DFT results

BEEF-vdW run on Ni3Sn2Bi (Cmcm) finished: density of electronic states g(E) within roughly 0.4 eV on either side of the Fermi level = 0.564 states/eV per atom
r²SCAN run on SrLaCu₂Sn₁₂ (I4/mmm) finished: density of electronic states g(E) within roughly 0.4 eV on either side of the Fermi level = 0.464 states/eV per atom
M06-SX run on cadmium(II) selenide (R-3m), with the lattice vectors of CdTe finished: me* = 0.13 m0; vs expt.: unstrained CdSe (wurtzite, P63mc): electron mass 0.13 m_e (300 K)
GGA-PBEsol run on V₂Cu₃Ni₃ (Pmmm) finished: density of electronic states g(E) within roughly 0.2 eV on either side of the Fermi level = 1.276 states/eV per atom, electron spin polarization in an energy window around EF = 77.57 %, maximum spin magnetic moment on a single atom = 1.459 Bohr magnetons
LDA run on SrAg₂C₂O₆ (P-3) finished: calculated lowest direct bandgap = 2.836 eV
rVV10 run on CBr₂Se₄ (Pna2₁), +1.5% [010] uniaxial strain (remark: doubtful: it relaxed to a cell whose proportions differ from the given one's by over 8%) finished: calculated Eg = 1.1 eV
r²SCAN run on TaMoCN (P3m1) finished: ΔHf = -0.5 eV per atom
r²SCAN run on Pt₅Cu (Cmmm) finished: volume per atom = 15 Å³ per atom
HSE run on TlVF₈ (Amm2) finished: E_onset (α = 10 μm⁻¹) = 4.835 eV, reflectance (589 nm) = 6.653 %, n at 589 nm = 1.695, 589 nm extinction coefficient = 0.000, n at 193 nm = 1.827, 193 nm extinction coefficient = 0.997
MS2 run on Ge₃Sn₈C (P3m1), biaxially strained by +1.5% in the (0001) plane finished: density of electronic states g(E) within roughly 0.4 eV on either side of the Fermi level = 0.163 states/eV per atom
r²SCAN run on Ba₂SiSSe₃ (P2₁/m) (remark: doubtful) finished: harmonic average of the effective mass of holes over crystal directions = 0.546 m0
HSE run on silicon monotelluride (Cm) finished: calculated Eg = 0.9 eV; vs expt.: SiTe (amorphous): optical gap 1.24 eV (mobility edge to mobility edge transition, pump-probe reflectivity)
HSE06+D3(BJ) run on NbMoS4 (R3m), at 4.5 GPa (remark: doubtful: the average over energy may be far from the value at the Fermi level itself, and can even change the other way) finished: density of electronic states g(E) within roughly 0.2 eV on either side of the Fermi level = 0.307 states/eV per atom
GGA-PBEsol run on MgScBi (P4/nmm) finished: frequency of the lowest Γ-point optical mode (negative values denote imaginary frequencies) = 63.50 1/cm
TASK run on ilmenite-type ZnSnO3 (R-3), -2% uniaxial strain along [0001] (remark: doubtful) finished: harmonic average of the effective mass of holes over crystal directions = 3.252 m0
r²SCAN run on Sc₄BiTeSeS (P2/m) finished: ΔHf = -1.5 eV per atom
r2SCAN-L run on InNbS₃ (P2₁/m), biaxially strained by +1% in the (100) plane finished: density of electronic states g(E) within roughly 0.2 eV on either side of the Fermi level = 0.211 states/eV per atom
r²SCAN run on MnCoPt₆Ni (Fmm2) finished: ΔHf = -0.3 eV per atom
HSE run on TlSeS (P21/c) finished: me* = 0.79 m0
r²SCAN run on PbZr₅C₃Ge₃ (P3m1) finished: ΔHf = -0.1 eV per atom
PBEsol+DMFT run on NbPt₇ (Fm-3m) finished: max. long-lived d moment (PM state) = 0.087 Bohr magnetons, largest instantaneous d-shell magnetic moment = 1.710 Bohr magnetons, effective mass enhancement = 1.011
GGA-PBEsol run on AlNb2Mo (Immm) finished: ΔHf = -0.1 eV per atom
rSCAN run on SnZrO3 (P4mm), -0.5% uniaxial strain along [110] finished: volume per atom = 14 Å³ per atom
GGA-PBEsol run on Mg₂PdAl (P6₃/mmc) finished: C33 = 124.2 GPa, C44 = 46.94 GPa, νH = 0.264, aggregate compressional wave velocity VP = 5.786 km/s, polycrystalline shear wave velocity = 3.275 km/s, elastic Debye temperature θD = 415.2 K
GGA-PBEsol run on germanium(IV) oxide (Pbca), with the lattice vectors of TiO₂ finished: me* = 0.17 m0
r²SCAN run on TaAu5 (P4/mmm) finished: density of electronic states g(E) within roughly 0.2 eV on either side of the Fermi level = 0.424 states/eV per atom
vdW-DF-C09 run on Na₂SiMoN₄ (I-4), biaxially strained by +3% in the (001) plane finished: calculated Eg = 2.2 eV
rVV10 run on GeS2 (P42/nmc) finished: C33 = 32.15 GPa, C44 = 11.23 GPa, νH = 0.286
MN15-L run on InNbO4 (P2/c) finished: E_onset (α = 10 μm⁻¹) = 4.464 eV, reflectance (589 nm) = 14.79 %, n at 589 nm = 2.250, 589 nm extinction coefficient = 0.000, n at 193 nm = 2.042, 193 nm extinction coefficient = 1.349
SOGGA run on Pb₃Hg₃S₄Te₂ (P3m1) finished: ΔHf = -0.2 eV per atom
GGA-PBEsol run on CuAlSTe (I2₁2₁2₁) finished: calculated Eg = 0.7 eV
WC run on Ru7Pt (P4/mmm) finished: calculated Eg = 0.0 eV